Ga4In2S3Te3 (Cm, No. 8) by r2SCAN+D3(BJ) -> shortest distance from Ga to its first shell of neighbours 2.318 Å, longest distance from Ga to its first shell of neighbours 2.703 Å
C2H12Ga2N2 (P21/c) by r2SCAN+D3(BJ) -> shortest distance from Ga to its first shell of neighbours 1.564 Å, longest distance from Ga to its first shell of neighbours 1.578 Å
In3GaAl2As6 (Cm) by HSE -> shortest distance from Ga to its first shell of neighbours 2.449 Å, longest distance from Ga to its first shell of neighbours 2.496 Å
AlGa7N4P4 (P3m1, No. 156), +3.38% shear strain between [0001] and [11-20] by r²SCAN (remark: doubtful: the differences between the cells may be largely numerical noise or rounding) -> shortest distance from Ga to its first shell of neighbours 1.942 Å, longest distance from Ga to its first shell of neighbours 2.357 Å
AlAs4GaInSc (Pm, No. 6) by r²SCAN -> shortest distance from Ga to its first shell of neighbours 2.471 Å, longest distance from Ga to its first shell of neighbours 2.490 Å